Simulation summary

Crystal; Symmetry; Case; Method; Energy of formation [eV]
Ca3TbAu2As4; R-3m, #166; neutral vacancy on the Tb sublattice, Tb-rich chemical potentials; r²SCAN; 5.60
CdIn2S4; Imma, #74; neutral vacancy on the In sublattice, In-rich chemical potentials; r²SCAN; 3.69
Li3GeS; R-3m, #166; neutral vacancy on the S sublattice, S-rich chemical potentials; r2SCAN+rVV10; 5.17
SrLa3Al2Ir2O12; R-3; neutral O vacancy, O-rich; r²SCAN; 3.88